Crystal  Symmetry  System  Method  Remark  Result
PbF2  Fm-3m  (110) surface  r²SCAN+rVV10  -  surface energy 0.40 J/m²
Ti$_{2}$ZrSc$_{2}$N$_{5}$  C2/m, no. 12  -  r²SCAN  -  computed band gap 0.00 eV
full-Heusler TiFe$_{2}$Si  -  -  r²SCAN  -  bulk modulus 251 GPa
half-Heusler SnPtZr  -  -  HSE  -  computed band gap 1.32 eV
Si: the Si(001) surface with 3 P and 3 H added, and 2 Si removed, structure 41070a  -  -  Ours   (PBEsol)  -  energy from the start -2.42 eV
ReO3-type ScF$_{3}$  -  (110) surface  r²SCAN+rVV10  -  surface energy 0.90 J/m²
ZnPtCa  Pnma, no. 62  -  r²SCAN  -  density 8.47 g/cm³; energy above competing phases -31 meV/atom; cohesive energy 3.94 eV/atom; states at Fermi level 0.33 per eV per atom
PaTh$_{2}$KAs$_{4}$  R$\bar{3}$m, no. 166  -  r²SCAN  the magnetic order is undecided  largest atomic moment 1.08 μB; magnetisation 0.00 T; size of the spin polarisation at Fermi level 0.0 %; lead of parallel spins over the best other order -0.4 meV per magnetic atom